First-principles data

According to HSE06, Pt on Si's site near the interface of pseudomorphic Si0.75Ge0.25 on Si(001) (interface 1, 2.1 Å into Si0.75Ge0.25, 4×Si coordination) (remark: one site in one model; one charge is only metastable) has a vertical level above valence band of Si0.75Ge0.25 (charge +2 to +1) of -0.10 eV, a relaxation energy after the vertical transition (charge +2 to +1) of 0.09 eV and a mass-weighted displacement ΔQ between the charge states (+2/+1) of 1.6 amu^½ Å.

At the HSE06 level, a Ge vacancy near the interface of SiO2 on Si0.75Ge0.25(110) strained to Si (2.6 Å into the Si0.75Ge0.25 from interface 2, at a site bonded to 4 Si) (remark: one site in one model; includes a wider rearrangement of the stack; the defect moves or rebonds away from this site; not converged with the cell's size; this method missed its lab check; includes rebonding) shows a vertical level above valence band of Si0.75Ge0.25 (charge 0 to -1) of 1.01 eV, a relaxation energy after the vertical transition (charge 0 to -1) of 0.35 eV, a vertical level above valence band of Si0.75Ge0.25 (charge -1 to 0) of 0.27 eV, a relaxation energy after the vertical transition (charge -1 to 0) of 0.38 eV and a mass-weighted displacement ΔQ between the charge states (0/-1) of 12.4 amu^½ Å.